With HSE06@PBE, we obtain for AuLiS in Fddd, orthorhombic a computed band gap of 2.13 eV.
Calculations on ordered InAg2Cl2.5Br0.5 in P3m1, trigonal with GLLB-SC yield a computed band gap of 3.35 eV.
With PBEsol0, we obtain for InAl2As3 in P3m1 a computed band gap of 2.19 eV.
Calculations on Rh2O3 in R-3c with r2SCAN+D3(BJ) yield a computed band gap of 0.99 eV. Measurements on it find a band gap of 1.4 eV (I).